DFT results

RuCu3Zn4 (P4/mmm), Ag-on-Zn substitution, 1 in 16 by r2SCAN => a-axis lattice constant 3.927 Å, c lattice constant 6.651 Å, average distance from the dopant site to its 12 nearest neighbors 2.686 Å, relative change in mean atomic volume 1.021 %
CsKNa2Te2 (P21/m) by LDA (remark: doubtful: it includes the strain energy of another functional's geometry) => enthalpy of formation -1.0 eV per atom
TiV2Mo (Fm-3m) by PET-MAD-S 1.6 (machine-learned potential) => wavenumber of the lowest-lying optical phonon at the Brillouin zone centre (negative if imaginary) 194.7 cm⁻¹
Sr2Ir, (110)-oriented film, about 8 Å thick, with Pt for the outermost Ir by HSE06 => vacuum work function 2.7 eV
LuSbI6 (C2), Br substituting for I (site 3 of 3), 1 in 24 by r2SCAN+D3(BJ) => substitution energy E_sub -0.4 eV
V3Mn2Fe (P4/mmm), Ni-on-Mn substitution, 1 in 8 by optPBE-vdW (remark: doubtful: it includes the strain energy of another functional's geometry) => substitution energy E_sub 0.3 eV
V12ZnHg3N2 (I4mm) by r2SCAN => enthalpy of formation -0.2 eV per atom
Ti4CuZn (P4/mmm) by PBEsol => volume per atom 15 Å³/atom
GdCo2B2 (I4/mmm), (100) surface, 8.8 Å film by PBEsol => computed band gap E_g 0.0 eV
In7N2P3As2 (Cm), Sn-on-As substitution (site 1 of 2), 16.7% Sn by r2SCAN+D3(BJ)-ATM => computed occupied-unoccupied gap 0.000 eV
moncheite (PtTe2) by r2SCAN => average DOS within approximately ±0.4 eV of the Fermi level 0.350 states/eV per atom
SrMg2WN4 (Pmn21), neutral Mg vacancy, 32-atom cell, from the pure elements by r2SCAN => formation enthalpy 6.3 eV
Ru2Pt3 (R-3m) by r2SCAN+SOC => average DOS within approximately ±0.2 eV of the Fermi level 1.014 states/eV per atom
VSe (Cmcm), Ta substituting for V, 1 in 16 by r2SCAN+D3(BJ) (remark: doubtful: it includes the strain energy of another functional's geometry) => substitution energy E_sub 2.0 eV
CaPdGa2Si (C2) by vdW-DF-C09 => volume per atom 18 Å³/atom
MgAgSn (110) surface (I4/mmm), 9.0 Å film by PBEsol => vacuum work function 4.0 eV